First-principles data

Crystal; Space group; Method; Remark; net spin moment [μB per atom]
Nb5B8Cl2; P-3m1; r2SCAN+rVV10; -; 0.0
hafnium ruthenium antimonide HfRuSb; F-43m, no. 216; r2SCAN+rVV10; -; 0.0
palladium phosphide PdP3; Im-3, no. 204; r2SCAN meta-GGA; -; 0.0
lithium zinc arsenide Li4ZnAs2; Pmn21, no. 31; r2SCAN+rVV10; -; 0.0
silver telluride Ag2Te; Pnma, no. 62; r2SCAN meta-GGA; -; 0.0
thorium cobalt carbide ThCoC2; Amm2, no. 38; r2SCAN meta-GGA; -; 0.0
Rb3NbS4; I-43m; r2SCAN+D3; -; 0.0
mercury niobium fluoride Hg3NbF6; P-31m, no. 162; rev-vdW-DF2; -; 0.0
Pm3SnSe2; Immm; r2SCAN+rVV10; 4f moments left out; 0.0
thallium cadmium oxide Tl2CdO2; I4/mmm, no. 139; HSE06 hybrid DFT; -; 0.0
Ba-Ni-Pb-Sn compound BaNiPbSn3; Cmcm, no. 63; DFT (PBE); -; 0.0
Ge23 Si4; Imma, no. 74; r2SCAN+rVV10; -; 0.0
Ca1 Ge1 Sn3 Te5; Cm, no. 8; r2SCAN+rVV10; -; 0.0
Ca-Ag-Zn compound CaAgZn; Pnma, no. 62; r2SCAN meta-GGA; -; 0.0
TcFeOsGe; F-43m; r2SCAN meta-GGA; -; 0.0
Li1 N3 Si1 W1; P63mc, no. 186; r2SCAN meta-GGA; -; 0.0
Ge1 I2; Pnma, no. 62; r2SCAN+D4; -; 0.0
Fr-Hg compound FrHg2; Imma, no. 74; r2SCAN meta-GGA; -; 0.0
radium thorium telluride RaThTe4; P21, no. 4; r2SCAN+rVV10; -; 0.0
La2YAl2; P4/mbm; r2SCAN meta-GGA; -; 0.0
NaCdSb3O6; P3; r2SCAN meta-GGA; -; 0.0
orthorhombic TlI; -; r2SCAN+rVV10; -; 0.0
Nd2Ti2O7; P21; r2SCAN meta-GGA; 4f moments left out; 0.0
Mn3NbO6; P1; r2SCAN+rVV10; -; 0.4